Calculated properties

YMn2GaC in Cmcm / r2SCAN / field gradient Vzz (Y) -2.12 ×10²¹ V/m² / field gradient's asymmetry (Y) 0.19 / field gradient Vzz (Mn) 4.04 ×10²¹ V/m² / field gradient's asymmetry (Mn) 0.95 / quadrupole coupling size (Mn) 32.2 MHz / highest NQR line (Mn) 8.59 MHz
TlCoTc2O8 in C2/m / r2SCAN+U / field gradient Vzz (Tl) -10.0 ×10²¹ V/m² / field gradient's asymmetry (Tl) 0.17 / field gradient Vzz (Co) -8.89 ×10²¹ V/m² / field gradient's asymmetry (Co) 0.16 / quadrupole coupling size (Co) 90.3 MHz / highest NQR line (Co) 19.3 MHz